Calculated properties

BaThTa4Si4C2 (P4/mmm, no. 123), (001)-oriented surface by r2SCAN → surface energy 1.05 J/m²
hcp Cd, (10-12)-oriented surface by r2SCAN+rVV10 (remark: perhaps lowered by a distortion) → surface energy 0.74 J/m² [measured: Cd (phase not stated): mean surface energy = 0.67 J/m² (573 K)]
Mg3Sn3O6N2 (R-3m, no. 166), (01-12)-oriented surface by r2SCAN (remark: may be polar) → surface energy 1.88 J/m²
PaVO5 (Pbcm), (011) surface by r2SCAN → surface energy 0.74 J/m²
Hf2NiRuSb2 (I-42d), (112) surface, no spin by r2SCAN (remark: may be polar) → surface energy 1.82 J/m²
In8Ga7Al16RhO48 (P2, no. 3), (100)-oriented surface by r2SCAN → surface energy 0.64 J/m²
Nb-Ga compound NbGa3 (I4/mmm, no. 139), (112)-oriented surface by r2SCAN → surface energy 1.36 J/m²
Mg46N31H3 (P1, no. 1), (1-11)-oriented surface by r2SCAN (remark: may be polar) → surface energy 1.16 J/m²
actinium titanium oxide Ac2Ti3O9 (P-3m1, no. 164), (10-10)-oriented surface by r2SCAN (remark: may be polar) → surface energy 1.97 J/m²
CaMg2F6 (C2/m), (20-1) surface by r2SCAN → surface energy 0.60 J/m²
AgHgTeI (Pmma, no. 51), (012)-oriented surface by r2SCAN+rVV10 → surface energy 0.33 J/m²
Gd8AgGa7O24 (P-1), (01-1) surface by r2SCAN → surface energy 1.32 J/m²
scandium tantalum nitride Sc2TaN2 (P4/nmm, no. 129), (111)-oriented surface by r2SCAN → surface energy 1.61 J/m²
Ti4NiCd4 (I4/mmm), (001) surface by r2SCAN → surface energy 0.74 J/m²
Mn-Fe compound Mn2Fe3 (C2/c, no. 15), (112)-oriented surface by r2SCAN → surface energy 1.93 J/m²
rhombohedral GeTe, (12-32)-oriented surface by r2SCAN+rVV10 → surface energy 0.45 J/m²
NaSr15Ir8Ta8O48 (I-4, no. 82), (110)-oriented surface by r2SCAN → surface energy 1.43 J/m²
Ti3CN2 (I4/mmm, no. 139), (001)-oriented surface by r2SCAN → surface energy 1.31 J/m²
niobium tungsten oxide Nb2WO8 (P21/m, no. 11), (100)-oriented surface by r2SCAN+rVV10 → surface energy 0.89 J/m²
Nb2TeBr3 (P-1, no. 2), (010)-oriented surface by r2SCAN+D4 → surface energy 0.28 J/m²
Ni2AlTaO6 (R3), (0001) surface by r2SCAN+U (remark: may be polar) → surface energy 1.17 J/m²
Ba2Si5N8 (Pmn21, no. 31), (101)-oriented surface by r2SCAN (remark: perhaps lowered by a distortion) → surface energy 1.78 J/m²
nickel tin telluride Ni2Sn4Te (P-3m1, no. 164), (0001)-oriented surface, spin-restricted by r2SCAN → surface energy 0.04 J/m²
ordered inverse spinel Mg2SnO4 (P4122, no. 91), (001)-oriented surface by r2SCAN+rVV10 → surface energy 1.57 J/m²